First-principles data

r²SCAN+U gives MnGeSiO6 [Pmn21] a magnetic moment of 0.00 μB per atom.
r²SCAN+rVV10 gives Hg4PoTe3 [P-43m] a magnetic moment of 0.00 μB per atom.
r2SCAN predicts that NiDyGe3 [Cmmm] (remark: 4f moments left out) has a magnetic moment of 0.00 μB per atom.
r2SCAN gives SnZnSr [P63/mmc] a magnetic moment of 0.00 μB per atom.
r2SCAN gives AuFeSi2 [R-3m] (remark: the magnetic order is undecided) a magnetic moment of 0.00 μB per atom.
r²SCAN+U gives LiNbO3-type InFeO3 [R3c] a magnetic moment of 0.00 μB per atom.
rev-vdW-DF2 predicts that TiBaCs2Se5 [P212121] has a magnetic moment of 0.00 μB per atom.
r2SCAN gives SnYNa [P4/nmm] a magnetic moment of 0.00 μB per atom.
r2SCAN predicts that Ca2CoH4 [I4/mmm] has a magnetic moment of 0.00 μB per atom.
r²SCAN+U predicts that VWO4 [Cmmm] has a magnetic moment of 0.50 μB per atom.
r2SCAN gives Zr2Sr2N2S3 [C2/m] a magnetic moment of 0.00 μB per atom.
r²SCAN+rVV10 gives SnBaSb2S6 [P21/m] a magnetic moment of 0.00 μB per atom.
r2SCAN gives Sn3FeCa [Pm-3n] a magnetic moment of 0.00 μB per atom.
r2SCAN predicts that Cr7Ge [P4/nmm] has a magnetic moment of 0.25 μB per atom.
r2SCAN predicts that NaRuO5As [C2/c] has a magnetic moment of 0.00 μB per atom.
r²SCAN+U gives Rh2Ga2FeCu3O9 [P-6m2] (remark: the magnetic order is undecided) a magnetic moment of 0.10 μB per atom.